hybrid DFT (HSE06) gives an In atom (bonded to 5 O at 2.06 to 2.38 Å; 2.5 Å from the defect's centre; 0.9 Å into the bixbyite In2O3 from the interface) at an O vacancy (charge +2; 1.2 Å into the amorphous Al2O3 from the interface) in a stack of amorphous Al2O3 on bixbyite In2O3(001) (remark: one small model of the interface) a q$_{IAO}$(In) in the ground state of 1.28 e.
hybrid DFT (HSE06) gives an In atom (bonded to 5 O at 2.06 to 2.33 Å; 2.2 Å from the defect's centre; 1.1 Å into the amorphous In3GaZn2O8 from the interface) at an O vacancy with added 2 H (charge +4; 0.3 Å into the amorphous In3GaZn2O8 from the interface) in a stack of all-amorphous Al$_2$O$_3$-on-In$_3$GaZn$_2$O$_8$ stack (remark: one small model of the interface; includes a wider rearrangement of the stack; the passivant doesn't stay bonded at the defect; a lower structure may be missing) a q$_{IAO}$(In) in the ground state of 1.25 e.
hybrid DFT (HSE06) gives an In atom (bonded to 3 As at 2.57 to 2.61 Å; 2.9 Å from the defect's centre; 3.5 Å into the In0.5Ga0.5As from the interface) at an As vacancy (charge +3; 1.9 Å into the In0.5Ga0.5As from the interface) in a stack of Al$_2$O$_3$/cation-terminated In$_{0.5}$Ga$_{0.5}$As(001) (remark: one small model of the interface; the alloy is an ordered stand-in; includes a wider rearrangement of the stack; a bond of the stack has broken) a q$_{IAO}$(In) in the ground state of 0.38 e.
hybrid DFT (HSE06) predicts that an In atom (bonded to 3 O at 2.06 to 2.19 Å and 1 N at 2.16 Å; bonded to the added N; 1.0 Å into the amorphous Al2O3 from the interface) at an O vacancy with added N (charge -1; 2.6 Å into the amorphous Al2O3 from the interface) in a stack of all-amorphous Al$_2$O$_3$-on-InGaZnO$_4$ stack (remark: one small model of the interface; includes a wider rearrangement of the stack) has a q$_{IAO}$(In) in the ground state of 1.28 e.